Crystal	Method	Remark	Result
amorphous Co80P20	r2SCAN	a learned potential made the glass	density ρ 8.122 g/cm³; average coordination number 12.0; bond length averaged over all bonds 2.483 Å; per-atom formation energy -0.0968 eV per atom
(Ta2O5)0.391(HfO2)0.438(Al2O3)0.172 glass	r²SCAN+rVV10	a learned potential made the glass	density ρ 7.487 g/cm³; Young's modulus of elasticity 125 GPa; avg. CN of cations 5.68; bond length averaged over all bonds 1.990 Å; per-atom formation energy -3.25 eV per atom
amorphous Ta73Ti27 oxide	r²SCAN+rVV10	a learned potential made the glass	density ρ 6.791 g/cm³; Young's modulus of elasticity 98.9 GPa; avg. CN of cations 5.60; bond length averaged over all bonds 1.949 Å; per-atom formation energy -3.09 eV per atom
amorphous As31Se59Te10	r²SCAN+rVV10	a learned potential made the glass	density ρ 4.579 g/cm³; Young's modulus of elasticity 14.4 GPa; average coordination number 2.33; bond length averaged over all bonds 2.456 Å; per-atom formation energy -0.00242 eV per atom
(Al2O3)0.454(SiO2)0.246(BaO)0.215(Y2O3)0.085 glass	r²SCAN+rVV10	a learned potential made the glass	density ρ 3.611 g/cm³; Young's modulus of elasticity 96.0 GPa; avg. CN of cations 5.00; bond length averaged over all bonds 2.079 Å; per-atom formation energy -3.29 eV per atom
Ge45As8Te19Se28 glass (at.%)	r²SCAN+rVV10	a learned potential made the glass	density ρ 5.001 g/cm³; Young's modulus of elasticity 28.2 GPa; average coordination number 3.00; bond length averaged over all bonds 2.548 Å; per-atom formation energy -0.0301 eV per atom
As27Te14Se28S31 glass (at.%)	r²SCAN+rVV10	a learned potential made the glass	density ρ 4.007 g/cm³; Young's modulus of elasticity 15.5 GPa; average coordination number 2.28; bond length averaged over all bonds 2.386 Å; per-atom formation energy 0.00130 eV per atom
In2O3–Ga2O3–ZnO glass (29.7 mol% In2O3, 26.6 mol% Ga2O3, 43.8 mol% ZnO)	r²SCAN+rVV10	a learned potential made the glass	density ρ 6.036 g/cm³; Young's modulus of elasticity 107 GPa; avg. CN of cations 4.83; bond length averaged over all bonds 2.031 Å; per-atom formation energy -1.80 eV per atom
Al0.62Si0.38O1.188N0.335 glass	r²SCAN+rVV10	a learned potential made the glass	density ρ 2.900 g/cm³; Young's modulus of elasticity 133 GPa; avg. CN of cations 4.22; bond length averaged over all bonds 1.766 Å; per-atom formation energy -2.63 eV per atom
(Nb2O5)0.515(SiO2)0.485 glass	r²SCAN+rVV10	a learned potential made the glass	density ρ 3.524 g/cm³; Young's modulus of elasticity 60.6 GPa; avg. CN of cations 4.91; bond length averaged over all bonds 1.851 Å; per-atom formation energy -2.86 eV per atom
amorphous Hf45Nb24Si23Al8 oxide	r²SCAN+rVV10	a learned potential made the glass	density ρ 6.006 g/cm³; Young's modulus of elasticity 96.8 GPa; avg. CN of cations 5.37; bond length averaged over all bonds 1.962 Å; per-atom formation energy -3.26 eV per atom
(La2O3)0.333(HfO2)0.52(ZrO2)0.147 glass	r²SCAN+rVV10	a learned potential made the glass	density ρ 7.354 g/cm³; Young's modulus of elasticity 106 GPa; avg. CN of cations 6.55; bond length averaged over all bonds 2.309 Å; per-atom formation energy -3.75 eV per atom
As16Te46Se38 glass (at.%)	r²SCAN+rVV10	a learned potential made the glass	density ρ 5.081 g/cm³; Young's modulus of elasticity 16.5 GPa; average coordination number 2.27; bond length averaged over all bonds 2.601 Å; per-atom formation energy 0.0637 eV per atom
ZrO2–HfO2 glass (55 mol% ZrO2, 45 mol% HfO2)	r²SCAN+rVV10	a learned potential made the glass	density ρ 7.137 g/cm³; Young's modulus of elasticity 134 GPa; avg. CN of cations 6.42; bond length averaged over all bonds 2.119 Å; per-atom formation energy -3.67 eV per atom
glassy Zr69Ni22B9 (at.%)	r2SCAN	a learned potential made the glass	density ρ 6.796 g/cm³; average coordination number 12.0; bond length averaged over all bonds 2.977 Å; per-atom formation energy -0.162 eV per atom
amorphous Hf93Al7 oxynitride with 31% N	r²SCAN+rVV10	a learned potential made the glass	density ρ 9.647 g/cm³; Young's modulus of elasticity 168 GPa; avg. CN of cations 6.04; bond length averaged over all bonds 2.115 Å; per-atom formation energy -3.03 eV per atom
Sb17Te62Se21 glass (at.%)	r²SCAN+rVV10	a learned potential made the glass	density ρ 5.582 g/cm³; Young's modulus of elasticity 19.1 GPa; average coordination number 2.40; bond length averaged over all bonds 2.775 Å; per-atom formation energy 0.0184 eV per atom
(In2O3)0.481(WO3)0.267(GeO2)0.163(SiO2)0.089 glass	r²SCAN+rVV10	a learned potential made the glass	density ρ 6.300 g/cm³; Young's modulus of elasticity 76.1 GPa; avg. CN of cations 5.28; bond length averaged over all bonds 2.035 Å; per-atom formation energy -1.97 eV per atom
amorphous Ga63Zn37 oxide	r²SCAN+rVV10	a learned potential made the glass	density ρ 5.272 g/cm³; Young's modulus of elasticity 102 GPa; avg. CN of cations 4.33; bond length averaged over all bonds 1.913 Å; per-atom formation energy -1.86 eV per atom
(La2O3)0.835(ZrO2)0.165 glass	r²SCAN+rVV10	a learned potential made the glass	density ρ 6.139 g/cm³; Young's modulus of elasticity 80.2 GPa; avg. CN of cations 6.30; bond length averaged over all bonds 2.423 Å; per-atom formation energy -3.66 eV per atom
Ge45Te50Se5 glass (at.%)	r²SCAN+rVV10	a learned potential made the glass	density ρ 5.504 g/cm³; Young's modulus of elasticity 29.0 GPa; average coordination number 2.90; bond length averaged over all bonds 2.701 Å; per-atom formation energy 0.0359 eV per atom
(Al2O3)0.29(MgO)0.465(SiO2)0.245 glass	a learned potential	-	density ρ 2.769 g/cm³; number density (ρ_N) 82.42 atoms/nm³; cation coordination number (average) 4.407
glassy Fe56Y20B24 (at.%)	r2SCAN	a learned potential made the glass	density ρ 6.069 g/cm³; average coordination number 11.3; bond length averaged over all bonds 2.646 Å; per-atom formation energy 0.000930 eV per atom
(La2O3)0.37(ZrO2)0.438(SiO2)0.192 glass	r²SCAN+rVV10	a learned potential made the glass	density ρ 5.616 g/cm³; Young's modulus of elasticity 91.2 GPa; avg. CN of cations 6.29; bond length averaged over all bonds 2.301 Å; per-atom formation energy -3.64 eV per atom